| Formula | Space group | Case | Theory | Result |
|---|---|---|---|---|
| rhombohedral In3GaAlSb5 | R3m, no. 160 | - | PET-OMAD-S (machine-learned potential) | min. optical phonon freq. at Γ (imag. as negative) 28.19 cm^-1 |
| trigonal PtTiNb2S8 | P3m1, no. 156 | (0001)-plane biaxial strain: -1.2% | LDA | DOS within ~0.4 eV of E_F 0.369 states/eV per atom; strain-induced change in total energy 3.203 meV/atom; average in-plane stress (tensile positive) -2.517 GPa |